{"compound": "La5ScO9", "space_group": "No. 146", "method": "PBE", "formation energy [eV per atom]": -3.4}